Computed values

| formula | case | theory | remark | result |
|---|---|---|---|---|
| bare α-quartz SiO2(0001), closed by siloxane bridges | etch step (*O)4Si + HF(g) + HF(g) → (*O)3SiF + *OH + HF(g) (HF breaking the Si-O back bond, with a second HF as the proton's relay), 1.44 nm² cell | HSE06-D3(BJ)//r2SCAN+rVV10 with a ωB97M-V cluster correction | r2SCAN+rVV10 missed its lab check on barriers; a higher saddle may lie on the way; a lower path may exist | activation energy from the adsorbed state 3.04 eV; energy of the transition state with respect to the infinitely separated reactants 2.41 eV; ΔE‡_rev (adsorbed products → TS) 3.11 eV |
| H-covered Si(001)-2×1 | reaction GaCH3(g) + H* → GaH(CH3)* (insertion in a surface bond) at a surface Si atom, 2.36 nm² cell | HSE06-D3(BJ)//r2SCAN+rVV10 with a ωB97M-V cluster correction | not checked against measurements | activation energy from the adsorbed state 0.93 eV; barrier height measured from the separated reactants 0.44 eV; barrier ΔE‡ to the back reaction 1.54 eV |